Calculated properties

When TiTa2SiC4 (P3m1) is calculated with BEEF-vdW, the density of states within about 0.2 eV of the Fermi level is 0.293 states/eV per atom. When RuSi (Pnma) is calculated with LDA, the density of states within about 0.2 eV of the Fermi level is 0.645 states/eV per atom. We ran mBEEF on IrAgZn4Si2 (P-6m2) and found that its density of states within about 0.2 eV of the Fermi level is 0.251 states/eV per atom. When TiCr2 (Fd-3m) (+1.5% biaxial strain in the (001) plane) is calculated with PBEsol, the density of states within about 0.2 eV of the Fermi level is 0.549 states/eV per atom, the energy relative to the unstrained cell is 5.229 meV/atom and the mean in-plane stress, positive in tension is 4.232 GPa. We ran r²SCAN+SOC on Mg2TiCu (I4/mmm) (on the lattice of Mg2ZrCu) and found that its density of states within about 0.2 eV of the Fermi level is 0.596 states/eV per atom. When CdO (Fm-3m) (-2.25% biaxial strain in the (110) plane, other dimensions held) is calculated with PBEsol, the density of states within about 0.2 eV of the Fermi level is 0.179 states/eV per atom, the mean Fermi velocity is 2.338 10⁵ m/s, the energy relative to the unstrained cell is 13.97 meV/atom and the mean in-plane stress, positive in tension is -8.154 GPa. We ran r²SCAN+D3(BJ) on Zr6Si2P (P-62m) and found that its density of states within about 0.2 eV of the Fermi level is 0.288 states/eV per atom. We ran LDA on WPdNi (Cmcm) and found that its density of states within about 0.2 eV of the Fermi level is 0.649 states/eV per atom. When HfSi4C3Ge2 (Cm) is calculated with r²SCAN+rVV10, the density of states within about 0.2 eV of the Fermi level is 0.167 states/eV per atom. When Co2PdSn4 (R-3m) (+1.5% biaxial strain in the (0001) plane) is calculated with AM05, the density of states within about 0.2 eV of the Fermi level is 0.658 states/eV per atom. When RuSF (P3m1) is calculated with LDA, the density of states within about 0.2 eV of the Fermi level is 1.002 states/eV per atom, the mean Fermi velocity is 1.406 10⁵ m/s, the spin polarisation near the Fermi level is -14.86 % and the largest spin moment on one atom is 0.233 μB. When CsCl-type YAl is calculated with BLYP, the density of states within about 0.2 eV of the Fermi level is 0.418 states/eV per atom, the mean Fermi velocity is 5.299 10⁵ m/s, the Drude plasma energy (mean over directions) is 3.751 eV and the resistivity times mean free path, ρλ (mean over directions) is 21.35 10⁻¹⁶ Ω m². When Mg2NiZn (Fm-3m) is calculated with MS2, the density of states within about 0.2 eV of the Fermi level is 0.377 states/eV per atom and the mean Fermi velocity is 8.639 10⁵ m/s. We ran PBEsol on ScRuCo2C (P4/mmm) (+2% biaxial strain in the (001) plane) and found that its density of states within about 0.2 eV of the Fermi level is 0.418 states/eV per atom, its spin polarisation near the Fermi level is -45.77 %, its largest spin moment on one atom is 0.550 μB, its energy relative to the unstrained cell is 13.65 meV/atom and its mean in-plane stress, positive in tension is 9.113 GPa. When Hf2Si (I4/mcm) (-1% uniaxial strain along [110]) is calculated with TM, the density of states within about 0.2 eV of the Fermi level is 0.398 states/eV per atom, the energy relative to the unstrained cell is 1.523 meV/atom and the uniaxial stress, positive in tension is -2.575 GPa. When Y2PdAg (P4/mmm) is calculated with PBEsol (remark: doubtful), the density of states within about 0.2 eV of the Fermi level is 0.701 states/eV per atom.